DFT results

According to r2SCAN, Ba3 O5 Ti1 [#38] has a max. longitudinal piezoelectric e coefficient of 4.39 C m⁻², a highest effective piezoelectric coefficient d_33 along any direction of 49.7 pC/N, a peak longitudinal piezo voltage constant g of 51.9 mV m/N, a max. piezoelectric d_shear over all cuts of 101.8 pC/N, a piezoelectric d coefficient for hydrostatic loading of 23.3 pC/N and a max. k_t² of 17.0 %. At the r2SCAN+rVV10 level, Al1 I4 Li1 [#7] shows a max. longitudinal piezoelectric e coefficient of 0.10 C m⁻², a highest effective piezoelectric coefficient d_33 along any direction of 6.8 pC/N, a g_33,max of 170.0 mV m/N, a max. piezoelectric d_shear over all cuts of 15.2 pC/N, a piezoelectric d coefficient for hydrostatic loading of 1.5 pC/N and a max. k_t² of 1.0 %. According to PBEsol, Ba1 H6 Ir1 Na1 [#216] has a max. longitudinal piezoelectric e coefficient of 0.47 C m⁻², a highest effective piezoelectric coefficient d_33 along any direction of 16.9 pC/N, a peak longitudinal piezo voltage constant g of 175.2 mV m/N, a max. piezoelectric d_shear over all cuts of 29.2 pC/N, a piezoelectric d coefficient for hydrostatic loading of 0.0 pC/N and a max. k_t² of 4.5 %. According to PBEsol, Ga2 S6 Si1 Sn1 [#1] has a max. longitudinal piezoelectric e coefficient of 1.24 C m⁻² and a max. k_t² of 31.8 %.